{"formula": "AlRuZr", "sg": "P6̄2m, hexagonal", "xc": "HSE12", "calculated band gap [eV]": 0.00}
{"formula": "Mo₄S₃Se₂Te₃", "sg": "P3m1, trigonal", "xc": "DFT-HSE06", "calculated band gap [eV]": 0.36}
{"formula": "GaInCu₂O₄", "sg": "C2/m, monoclinic", "xc": "PBEsol+U", "calculated band gap [eV]": 1.13}
{"formula": "Ta₂Li₂SeS₃", "sg": "P3m1, trigonal", "case": "-1.5% uniaxial strain along [1-100]", "xc": "DFT-HSE06", "calculated band gap [eV]": 1.10}
{"formula": "LuLi₂O₆Cl", "sg": "R3̄, rhombohedral", "case": "at 8 GPa", "xc": "DFT-HSE06", "calculated band gap [eV]": 3.93}
{"formula": "Sr₂OI₂", "sg": "Ibam, orthorhombic", "case": "+2% biaxial strain in the (100) plane, other dimensions held", "xc": "DFT-HSE06", "calculated band gap [eV]": 4.28}
{"formula": "TiCs₂Se₃", "sg": "Cmcm, orthorhombic", "case": "+2% biaxial strain in the (010) plane", "xc": "AM05", "calculated band gap [eV]": 1.05}
{"formula": "Cd3ZnHgSe4Te", "sg": "Cm", "xc": "HSEsol", "calculated band gap [eV]": 1.02}
{"formula": "Al₃N₂P", "sg": "I4̄m2, tetragonal", "case": "on the lattice of Ga3N2P", "xc": "N12", "calculated band gap [eV]": 0.00}
{"formula": "half-Heusler SnPdZr", "case": "-1% biaxial strain in the (111) plane", "xc": "TASK", "calculated band gap [eV]": 0.60}
{"formula": "LuKO₂", "sg": "P6₃/mmc, hexagonal", "xc": "DFT-PBEsol", "calculated band gap [eV]": 3.62}
{"formula": "GeBi₂Se₄", "sg": "R3̄m, rhombohedral", "case": "at 1 GPa", "xc": "rVV10", "calculated band gap [eV]": 0.24}